Computed values

Within LAK on r²SCAN geometries, an O atom (bonded to 2 Ga and 1 Zn; 2.16 Å from the defect) at interstitial H (charge +1; as a hydroxyl; nearest metals Ga at 2.4 Å, Ga at 2.5 Å, Ga at 2.5 Å, Ga at 2.6 Å and Zn at 2.8 Å) in amorphous InGaZnO4 of low density (5.24 g/cm³) (remark: such values missed their lab check; a learned potential made the glass) is found to have a ¹⁷O C_Q of 4.50 MHz.
The reaction Ru(tmm)(CO)3 → Ru(tmm)(CO)2* + CO* (Ru(tmm)(CO)3 = tricarbonyl(trimethylenemethane)ruthenium) at a full inhibitor layer of 3-hexyne (bound by hexyne → C6H9* + H*; 2.6 per nm²), less one molecule per cell, on bare C54-TiSi2(001) (1.57 nm² cell, gas at 10 Pa) was studied in transition-state theory on optB88-vdW//r²SCAN+rVV10 (remark: not checked against measurements; other bonds change too; the product can fall back, so it assumes a further step that takes 1 s; the slab has a lower form; with estimated vibrations), where its log10(r_net / s⁻¹) per site at 150 °C, competing reactions neglected equals 3.2, its log10(r_net / s⁻¹) per site at 250 °C, competing reactions neglected equals -0.3 and its log10(r_net / s⁻¹) per site at 350 °C, competing reactions neglected equals -2.7.
Within LDA on r²SCAN+rVV10 geometries, a freestanding HfO2 membrane with (011) faces and 8 cation layers, derived from the monoclinic P21/c polymorph (peroxo groups on both surfaces from 3 additional O per 37 Å² on each) (remark: not checked against measurements) is found to have a surface energy σ (mean of both faces, relative to the crystal and free O2 at 0 K) of 2.05 J/m^2, an E_form from bulk monoclinic P21/c and free molecular O2 at 0 K of 596.7 meV per cation, a surface peroxide formation energy E_f per extra O atom (bare slab reference, O2 reservoir, negative if favorable) of 0.170 eV and an absolute vacuum-level difference between the two surfaces of 1.20 eV.
Within HSE06 (partly with r²SCAN force constants) + T-matrix and Boltzmann transport, substitutional P on the Ge site in rutile germanium(IV) oxide (charge state +1, free-carrier scattering neglected, directionally averaged) (remark: the same calculation in r2SCAN missed its lab check on dopants that give free carriers; the defect's scattering is probably a little low) is found to have a defect concentration at which κ_latt(300 K) is 10% below its defect-free value of 8.1e+19 cm⁻³.